First-principles data

CsCaI3 (Pnma), on the lattice of RbCaI3
functional: GGA-PBEsol
electron effective mass: 0.68 electron masses